revPBE predicts that the (010) surface of ZrTiSi4 in Amm2 (9.0 Å film) has a work function Φ of 4.24 eV.
MACE-MPA-0 (machine-learned potential) predicts that the (100) surface of Ga2AlP3 in I-4m2 (7.7 Å film) has a γ_surf of 0.75 J m⁻².
revPBE gives tetragonal As1 Na6 P1 Se8 in P-4 a reciprocal of the direction-averaged inverse hole effective mass of 0.911 m0 and an E_mix (ref. Na3AsSe4 and Na3PSe4, both P-421c) of 0.243 meV atom⁻¹.
LDA gives rhombohedral Ge3 Si1 in R3m a volume of 21.6 Å³/atom.
MACE-MPA-0+D3(BJ) (machine-learned potential) gives monoclinic Hg2 O4 Te1 in P2/c a ΔE_f of -0.71 eV/atom.
HSE06@PBE predicts that the (0001) surface of rhombohedral Bi2O3 (bismuth oxide) in R-3c (6.9 Å film) has a conduction band minimum below the vacuum level of 1.70 eV.
PBE predicts that orthorhombic S1 Se1 Te2 Zn4 in Pmm2 has a ΔE_f of -0.57 eV/atom.
r2SCAN+D3(BJ) predicts that the (10-10) surface of Sc2VN3 in P-3m1 (13.3 Å film) has a DOS near E_F (about ±0.2 eV) of 0.368 states/eV per atom.